Calculated properties

At the PET-MAD-S 1.6+D3(BJ) (machine-learned potential) level, Al4P3Sb (R3m, #160) (+1% uniaxial strain along [0001]) shows an average volume per atom of 22.3 Å^3/atom.